Formula & System & Functional & Remark & Result \\
\hline
breaking of the Si-N bond by HF2⁻(aq) in SiN_x modeled as the cluster Si(OH)3-NHSi(NH2)3 & 3 further explicit waters, etchant at 1 mol/L, associative path & B3LYP-D4/C-PCM & this method missed its lab check; ωB97M-V's Si-N barriers are far below those from measured etch rates & Gibbs energy change at 25 °C on going from the structure at the foot of the ωB97M-V barrier to the one at its top 73.5 kJ/mol \\
monoclinic hafnium(IV) oxide & Hf-site Be, charge -1, spin 1/2, about C1 symmetry, nucleus: O with 3 Hf at 2.11 to 2.24 Å and 1 O at 2.19 Å, with the most spin & HSE06 & this charge is never the stable one & p-projected spin magnetization within the atom's PAW sphere 0.553 electrons \\
monoclinic zirconium(IV) oxide & C at an interstitial site, net spin 1 μB at charge +3 and 0 μB at charge +2, in a metastable form at charge +3 & r2SCAN & one charge is never the lowest (negative U); from an extrapolated curve; such values missed their lab check & E(q = +3, Req of q = +2) − E(q = +3, Req of q = +3) 1.02 eV; Huang–Rhys factor S for relaxation in charge state +3 from the geometry of charge state +2 22 \\
amorphous Ga-Zn oxide (Ga:Zn = 2:1) & Zn atom (bonded to 4 O at 1.85 to 2.06 Å), defect-free, quenched sample 3 & r2SCAN & such values missed their lab check; a learned potential made the glass & ⁶⁷Zn quadrupole coupling constant (C_Q) -31.7 MHz; EFG asymmetry parameter η 0.70 \\